Calculated properties

Compound & Case & Theory & Remark & Result \\
\hline
hydroxylated m-HfO$_2$($\bar{1}$11) with terminal and bridging OH coverages of 2.3 and 2.3 nm⁻² & I atom (bonded to Si; one of 2 alike) of intact adsorbed SiI4, coverage 0.76 per nm² & r2SCAN ΔSCF on r2SCAN+rVV10 geometries & not checked against measurements; partly dissociated, with a bond stretched by over 18%; at best metastable, as a reacted form is lower & I 3d5/2 core-electron binding energy shift (ΔCEBE) relative to I bound to Si in an isolated SiI$_4$ molecule -1.61 eV; I 3d5/2 CLS in the initial-state approximation, relative to I bonded to Si in isolated SiI$_4$ molecules -0.56 eV; final-state component ΔE$_{final}$ of the I 3d5/2 shift from I bonded to Si in SiI$_4$ gas -1.05 eV \\
a Si dangling bond (backed by three C) near the interface of SiO2 on the polar faces of 4H-SiC (model 3) & 0.6 Å into the 4H-SiC from interface 1, the Si face, (0001), of 4H-SiC against SiO2, total charge 0, reaction: Si• + NH3 → Si-NH2 + H & r2SCAN+rVV10 + transition-state theory with a kT/h prefactor & one path at one site in one model; the bonds that change differ from those named; the released atom ends up bonded, not free; not checked against measurements & log10 k$_f$ (k$_f$ in s⁻¹, ZPE-corrected) at 125 °C 7.2; log10 k$_f$ (k$_f$ in s⁻¹, ZPE-corrected) at 400 °C 9.8; zero-point-corrected log10 of the reverse reaction rate in s⁻¹ at 125 °C -6.9; zero-point-corrected log10 of the reverse reaction rate in s⁻¹ at 400 °C 1.5 \\
amorphous In-Zn oxide (In:Zn = 2:1) & In atom (bonded to 6 O; 3.95 Å from the defect) at an O vacancy holding one H (charge +1; as H on metal; the missing O was bonded to 3 In; nearest metals In at 2.1 Å, In at 2.2 Å, In at 2.5 Å, Zn at 3.1 Å and Zn at 3.1 Å) & r²SCAN & not checked against measurements; a learned potential made the glass; without the cell's charged background, about 0.2 eV higher per unit of positive charge; with the core hole its sign may differ & initial-state In 1s core-level shift (CLS) from the mean In binding energy in the defect-free film -0.23 eV; ΔE$_B$(In 1s, initial state) with respect to the same site in the defect-free cell 0.13 eV \\
the reaction MoO2Cl2* → MoOCl2* + O* on Si-terminated tetragonal MoSi2(112) precovered with 6.5 CH3 per nm² & 1.24 nm² cell & r2SCAN+rVV10//rev-vdW-DF2 & the same calculation in rev-vdW-DF2 missed its lab check on clean surfaces' barriers; the surface itself rearranges; the layer rearranges into a higher form than its reference, and a lower one may exist; it may split as it lands; the layer has a lower arrangement that the search missed; may include a further rebuilding of the surface & energy barrier for the surface reaction from the adsorbed initial state 0.59 eV \\
monoclinic HfO$_2$ of space group P21/c doped with Al at a 3.12% cation-site fraction and H at a 1.56% anion-site fraction & stress-free, one quasi-random Hf31AlO63H cell & r2SCAN+rVV10 & - & effective number of nearest neighbors of Al 4.8; average bond distance of Al to its bonded neighbors 1.904 Å; effective number of nearest neighbors of Hf 6.7; average bond distance of Hf to its bonded neighbors 2.122 Å; effective number of nearest neighbors of O 3.4; average bond distance of O to its bonded neighbors 2.117 Å \\
zincblende silicon carbide & B$_\text{Si}$-Al$_\text{Si}$ pair, 3C polytype, charge -1, spin 1/2, about Cs symmetry, nucleus: Al with 4 C at 1.96 to 2.12 Å, part of the defect, 2.12 Å from the atom with the most spin & DD-PBE0 on HSE06 geometries & the isotropic part lacks core polarization & a$_{iso}$(²⁷Al) -14.1 MHz; axial part b of the aluminum-27 hyperfine interaction (A∥ = A$_{iso}$ + 2b) 13.9 MHz \\
slab of Al$_{0.25}$Ga$_{0.75}$N with SiO$_2$-covered polar faces & interstitial H (charge -1; 4.5 Å into the Al0.25Ga0.75N from the interface at the N face (000-1) of Al0.25Ga0.75N; nearest its centre are H at 0.0 Å, Al at 1.7 Å and Al at 1.8 Å) in a stack & PBEsol on HSE06 geometries & atoms' shifts narrowly missed their lab check; one small model of the interface & defect-induced initial-state ΔE$_B$(Al 2p) for one atom at a distance of 1.7 Å from the defect center -0.61 eV; defect-induced initial-state ΔE$_B$(Al 2p) for one atom at a distance of 1.8 Å from the defect center -0.56 eV; defect-induced initial-state ΔE$_B$(Ga 2p) for one atom at a distance of 1.9 Å from the defect center -0.67 eV; initial-state N 1s binding-energy shift caused by the defect (one atom 2.3 Å from the defect's centre, the 4th highest in value of 4 sorts there) -0.84 eV; initial-state N 1s core-level shift (CLS) in binding energy due to the defect for a single atom at 2.3 Å from its centre (3rd highest in value of 4 inequivalent sites there) -0.70 eV; initial-state N 1s binding-energy shift caused by the defect, mean over 2 atoms 2.3 Å from the defect's centre, the 2nd highest in value of 4 sorts there -0.52 eV \\
a bilayer of ZrSSe (S-Zr-Se from the bottom) on SnSe2 in AbC BcA stacking & sites lettered from the bottom, anions in capitals, strained to a common lattice & HSE06 on r2SCAN+rVV10 geometries & not checked against measurements & calculated band gap 1.30 eV \\
Ta single atom on a free-standing 1H-MoTe$_2$ monolayer with a single O-for-Te substitution in the top Te layer & - & rev-vdW-DF2 on r2SCAN+rVV10 geometries & not checked against measurements; the top is a crossing of two electronic states; the path crosses beside the opening & through-sheet diffusion barrier from the deepest site 4.54 eV \\
amorphous oxide with a metal composition of In:Ga:Zn = 1:2:1 & O atom (bonded to 1 In, 1 Ga and 1 Zn; 2.78 Å from the defect) at an O vacancy with one H 2.3 Å away (charge -1; as H on metal; the missing O was bonded to 1 In, 2 Ga and 1 Zn; the metals nearest to the vacant site are Ga at 1.6 Å, In at 1.7 Å, Ga at 2.5 Å, Zn at 2.6 Å and In at 3.7 Å) & HSE06 on r2SCAN geometries & such values missed their lab check; a learned potential made the glass; metals trap two of the electrons, and in HSE06 such forms are almost never as stable as charge +1 & NQCC C_Q for ¹⁷O 4.31 MHz \\
the reaction SiH3CH3* → CH3* + SiH3* on Ni/Si-terminated NiSi(111) precovered with 1.9 (Cp) per nm² & 1.54 nm² cell & optB88-vdW//rev-vdW-DF2 & the same calculation in rev-vdW-DF2 missed its lab check on clean surfaces' barriers; only an estimate, as no saddle converged & activation barrier for the back reaction starting from separately adsorbed products 2.32 eV; E$_a$,app (from the gas-phase reactant) 0.60 eV \\
monoclinic zirconium dioxide & Zn$_\text{Zr}$, net spin 1 μB at charge -1 and 0 μB at charge -2 & r²SCAN & one charge is never the lowest (negative U); such values missed their lab check & ħω_eff, charge state q = -1, along the -1/-2 configuration coordinate 28 meV; relaxation energy in charge state -2, from the equilibrium geometry of charge state -1 1.10 eV; HR factor, q = -2, starting at the q = -1 geometry 26; ħω_eff, charge state q = -2, along the -1/-2 configuration coordinate 36 meV; luminescence band width at 0 K for capture of an electron by the defect with charge -1 0.59 eV \\